Simulation summary

| crystal | case | method | remark | result |
|---|---|---|---|---|
| Al(iPr-amd)(C2H5)2 adsorbed on Al/Cu-terminated θ-CuAl2(101) | iPr-amd: N,N'-diisopropylacetamidinate | rev-vdW-DF2 | - | change in zero-point energy upon adsorption 0.03 eV; net atoms-in-molecules (AIM) charge of the adsorbate -0.41 e; ΔΦ_ads at an area of 1.88 nm² per adsorbate -0.80 eV; highest harmonic vibrational frequency of the adsorbate 3096 cm-1 |
| Al(acac)(CH3)2 adsorbed on Al-terminated Ni2Al3(10-11) | acac: acetylacetonate | rev-vdW-DF2 | - | change in zero-point energy upon adsorption -0.01 eV; net atoms-in-molecules (AIM) charge of the adsorbate -1.79 e; ΔΦ_ads at an area of 1.93 nm² per adsorbate -0.15 eV; highest harmonic vibrational frequency of the adsorbate 3062 cm-1 |
| Ni(iPr-amd)2 adsorbed on Ni/Si-terminated NiSi(010) (axes b < a < c) | iPr-amd: N,N'-diisopropylacetamidinate | rev-vdW-DF2 | the surface itself rearranges | change in zero-point energy upon adsorption 0.01 eV; net atoms-in-molecules (AIM) charge of the adsorbate -1.27 e; ΔΦ_ads at an area of 1.73 nm² per adsorbate -1.62 eV; highest harmonic vibrational frequency of the adsorbate 3080 cm-1 |
| Si(CH3)3(OCH(CH2N(CH3)2)(CH3)) adsorbed on Cu(111) | - | rev-vdW-DF2 | - | change in zero-point energy upon adsorption 0.03 eV; net atoms-in-molecules (AIM) charge of the adsorbate 0.03 e; ΔΦ_ads at an area of 1.41 nm² per adsorbate -0.76 eV; highest harmonic vibrational frequency of the adsorbate 3027 cm-1 |
| adsorbed SiH2Br2 on Si-terminated Mo5Si3(110) | - | rev-vdW-DF2 | - | change in zero-point energy upon adsorption -0.04 eV; net atoms-in-molecules (AIM) charge of the adsorbate -0.47 e; ΔΦ_ads at an area of 1.01 nm² per adsorbate 0.17 eV; highest harmonic vibrational frequency of the adsorbate 1598 cm-1 |
| AlBr on Al-terminated D0₂₃-ZrAl3(110) | - | rev-vdW-DF2 | some starts fell apart, so it may be short-lived | change in zero-point energy upon adsorption 0.04 eV; net atoms-in-molecules (AIM) charge of the adsorbate -0.21 e; ΔΦ_ads at an area of 1.47 nm² per adsorbate 0.31 eV; highest harmonic vibrational frequency of the adsorbate 416 cm-1 |
| CH3F adsorbed on Co/Si-terminated CoSi2(110) | - | rev-vdW-DF2 | - | change in zero-point energy upon adsorption 0.03 eV; net atoms-in-molecules (AIM) charge of the adsorbate -0.03 e; ΔΦ_ads at an area of 1.21 nm² per adsorbate -0.50 eV; highest harmonic vibrational frequency of the adsorbate 3057 cm-1 |
| SiI4/HfSi(210) adsorption system (Si-terminated surface, crystal axes chosen so that b < c < a) | - | rev-vdW-DF2 | an adsorbate has partly split; a pose with a barely broken bond is lower; some starts fell apart, so it may be short-lived | change in zero-point energy upon adsorption -0.02 eV; net atoms-in-molecules (AIM) charge of the adsorbate -1.36 e; ΔΦ_ads at an area of 1.07 nm² per adsorbate 0.22 eV; highest harmonic vibrational frequency of the adsorbate 249 cm-1 |
| Ti(CH3)2Cp2 adsorbed on Si/Ti-terminated C54-TiSi2(131) (axes a < b < c) | - | rev-vdW-DF2 | - | change in zero-point energy upon adsorption 0 eV; net atoms-in-molecules (AIM) charge of the adsorbate -0.14 e; ΔΦ_ads at an area of 1.84 nm² per adsorbate -0.89 eV; highest harmonic vibrational frequency of the adsorbate 3156 cm-1 |